[PBEsol] ordered Sn0.5Si0.5C (No. 156), neutral missing carbon atom (site 1 of 6), 36-atom host supercell, chemical potentials taken from the elemental phases: formation energy = 2.8 eV
[HSE06@PBE] CsRbO6Cl2 (No. 160), selenium incorporated on the chlorine sublattice (site 2 of 2), 1/6 substitution: theoretical widest gap near the Fermi level = 4.363 eV, theoretical gap between filled and empty levels = 2.053 eV, net spin moment of the cell = 1 μB, largest spin moment on one atom = 0.145 μB
[PBEsol] CSi3(11-20) (No. 160), slab thickness = 6.7 Å: mean distance to the nearest neighbour = 1.986 Å, distance between the film's outermost nuclei = 6.464 Å, shortest distance between two atoms = 1.831 Å
[SevenNet-0 (machine-learned potential)] MoCrC2 (P-3m1): lowest optical phonon at the zone centre (negative if imaginary) = 79.74 cm⁻¹
[r2SCAN] SnGe2SeTe2 (No. 8), indium incorporated on the germanium sublattice (site 1 of 2), 1/8 substitution (remark: doubtful): substitution energy = -0.5 eV
[PBE] Hf2Zr2CN3 (No. 160): theoretical band gap = 0.0 eV
[PBE] FeIr2Ni4Ge (No. 47), copper incorporated on the nickel sublattice, with 12.5% copper and -0.5% equibiaxial strain parallel to (100) in the ordered crystal's frame: lattice constant a = 3.743 Å, lattice constant b = 5.112 Å, lattice constant c = 5.175 Å, mean distance from the doped site to its 12 nearest neighbours = 2.611 Å, change in volume per atom = 0.343 %
[SevenNet-0 (machine-learned potential)] ScBN2(001) (No. 12), slab thickness = 14.6 Å: surface energy = 0.7 J/m²
[PBE+D3(BJ)] Ga4Se3S (P3m1), neutral S-on-Se antisite (site 2 of 3), 32-atom cell: mean outward shift of the defect site's first shell of neighbours = -0.036 Å, largest shift of a host atom = 0.036 Å
[HSE06] ZrO2 (zirconium(IV) oxide) (No. 62), (010) surface plane, slab thickness = 6.0 Å: theoretical band gap = 6.3 eV; vs experiment: bulk ZrO2 (monoclinic, P21/c): band gap 5.83 eV (direct)
[r2SCAN] Ta5Nb(100) (No. 10), slab thickness = 5.7 Å: density of states within about 0.2 eV of the Fermi level = 1.106 states/eV per atom
[r2SCAN+D3(BJ)] SiH (No. 164): formation energy = 0.0 eV per atom
[PBE] KLaC2O6 (No. 31): hole mass (harmonic mean over directions) = 2.181 m_e
[PBE+D3(BJ)] HfSnS2Se2 (No. 10), 2D sheet, layer number N = 1: mean distance to the nearest neighbour = 2.610 Å, height between the outermost atoms = 3.251 Å, lattice constant a = 3.691 Å, lattice constant b = 6.527 Å
[PBEsol] hexagonal diamond elemental tin(0001) (No. 194), H-terminated 11.3 Å slab (remark: doubtful): density of states within about 0.2 eV of the Fermi level = 0.021 states/eV per atom
[PBEsol] Hf2CH(11-20) (No. 166), slab thickness = 9.8 Å: work function = 3.4 eV
[PET-OMat-S+D3(BJ) (machine-learned potential)] Cd3HgSSe3 (R3m): elastic constant C44 = 12.08 GPa, highest zone-centre vibration of the computed cell = 256.0 cm⁻¹, Poisson's ratio (Hill average) = 0.377, longitudinal speed of sound in a polycrystal = 3.412 km/s, transverse speed of sound in a polycrystal = 1.519 km/s, elastic Debye temperature = 168.1 K
[PET-MAD-S 1.6 (machine-learned potential)] Ga2AlNP2 (Imm2): formation energy = -0.5 eV per atom
[HSE06@PBE] MgSiN2 (magnesium silicon nitride), thin (110)-oriented layer, thickness ≈ 10 Å, indices referred to the ordered cell: ionization energy = 6.2 eV
[PBE] ordered Hf0.5Zr0.5(11-20) (No. 187), slab thickness = 6.3 Å: work function = 3.1 eV
[HSE06] Ge2ScSbTe5 (Cm), (010) surface, 11.9 Å film: electron affinity = 3.8 eV
[PBEsol] Cd2SiGeAs4 (No. 82): shear modulus (Hill average) = 30.82 GPa, Young's modulus (Hill average) = 79.79 GPa, highest zone-centre vibration of the computed cell = 373.0 cm⁻¹, energy of mixing from CdSiAs2 and CdGeAs2 in the I-42d structure = 0.089 meV/atom, Poisson's ratio (Hill average) = 0.294, longitudinal speed of sound in a polycrystal = 4.454 km/s
[optB86b-vdW] WMoS3Se (No. 156): theoretical widest gap near the Fermi level = 0.858 eV, theoretical gap between filled and empty levels = 0.858 eV
[optB88-vdW] TiSiO4 (titanium orthosilicate) (No. 5), zirconium incorporated on the titanium sublattice, 1/6 substitution: theoretical widest gap near the Fermi level = 3.846 eV, theoretical gap between filled and empty levels = 3.846 eV